Calculated properties

trigonal InNiRbBr₆ (#149)
functional: r2SCAN+U+rVV10
theoretical band gap E_g: 2.89 eV

monoclinic Pa₃LaN₆ (#11)
functional: HSE06 hybrid DFT
theoretical band gap E_g: 1.74 eV

triclinic C₁₃H₁₃O₅PW (#2)
functional: HSE06 hybrid DFT
theoretical band gap E_g: 3.74 eV

C14H24Cl2N4O10 (P-1)
functional: HSE06 hybrid DFT
theoretical band gap E_g: 5.23 eV